Ag3 Hg3 Sn2 (Pmm2); DFT (PBE); crystallographic density Dx: 10.38 g/cc; ⟨dNN⟩: 2.980 Å; unit-cell parameter a: 4.642 Å; b: 6.404 Å; unit-cell edge length c: 6.255 Å; avg. NN distance at the Hg site (10 neighbors): 3.169 Å
Y2PtSnO6 (R-3); DFT (PBEsol); crystallographic density Dx: 7.153 g/cc; ⟨dNN⟩: 2.132 Å; unit-cell parameter a: 5.679 Å; unit-cell edge length c: 14.65 Å; avg. NN distance at the Y site (3 neighbors): 2.208 Å
AuVTe2 (P-3m1); DFT (PBE) (remark: not the ground state); crystallographic density Dx: 8.732 g/cc; ⟨dNN⟩: 2.853 Å; unit-cell parameter a: 4.316 Å; unit-cell edge length c: 5.931 Å; avg. NN distance at the V site (8 neighbors): 2.853 Å
Co2 Pd1 Si6 (Immm); DFT (PBEsol); crystallographic density Dx: 5.384 g/cc; ⟨dNN⟩: 2.322 Å; unit-cell parameter a: 3.796 Å; b: 5.615 Å; unit-cell edge length c: 11.37 Å; avg. NN distance at the Pd site (8 neighbors): 2.463 Å
Pb1 S1 Se1 Sn1 (R3m); r2SCAN meta-GGA; crystallographic density Dx: 6.725 g/cc; ⟨dNN⟩: 2.965 Å; unit-cell parameter a: 4.240 Å; unit-cell edge length c: 20.79 Å; avg. NN distance at the Pb site (6 neighbors): 3.034 Å
zinc blende Si0.5Ge0.5 (F-43m); DFT-LDA; crystallographic density Dx: 3.993 g/cc; ⟨dNN⟩: 2.387 Å; unit-cell parameter a: 5.513 Å; minimum Si–neighbor distance d_min: 2.387 Å
Ca1 Ga2 (P6/mmm), initialized in the P6/mmm phase; DFT (PBEsol); crystallographic density Dx: 4.692 g/cc; ⟨dNN⟩: 2.729 Å; unit-cell edge length c: 3.891 Å [measured: a = 4.325, c = 4.327 Å (C32)]
Mn2Ni3Au3 (P-4m2); DFT (PBEsol); crystallographic density Dx: 13.42 g/cc; ⟨dNN⟩: 2.628 Å; unit-cell parameter a: 3.773 Å; unit-cell edge length c: 7.622 Å; avg. NN distance at the Ni site (12 neighbors): 2.663 Å
Al2 Ga1 N2 Sb1 (P2_1); DFT (PBE); crystallographic density Dx: 4.954 g/cc; ⟨dNN⟩: 2.066 Å; unit-cell parameter a: 6.041 Å; b: 5.626 Å; unit-cell edge length c: 6.146 Å; interaxial angle β in the conventional cell: 118.6 deg
SnCdZn2O4 (P1); DFT (PBE); crystallographic density Dx: 5.953 g/cc; ⟨dNN⟩: 2.056 Å; unit-cell parameter a: 3.457 Å; b: 6.210 Å; unit-cell edge length c: 6.450 Å; avg. NN distance at the Sn site (4 neighbors): 2.295 Å
rock-salt NaF (Fm-3m), -1% biaxial strain in the (001) plane; r2SCAN meta-GGA; crystallographic density Dx: 2.967 g/cc; ⟨dNN⟩: 2.263 Å; shortest Na–neighbor distance in the first coordination shell: 2.263 Å; maximum first-shell Na–neighbour separation r_max: 2.295 Å; out-of-plane strain ε⊥ for the (001) orientation: 0.409 % [measured: unstrained NaF (villiaumite, Fm-3m): density = 2.78 g/cm³]
Ca2 Hf1 O6 Zr1 (P4mm); DFT (PBE); crystallographic density Dx: 5.185 g/cc; ⟨dNN⟩: 2.098 Å; unit-cell parameter a: 5.754 Å; unit-cell edge length c: 4.313 Å; minimum Zr–neighbor distance d_min: 1.972 Å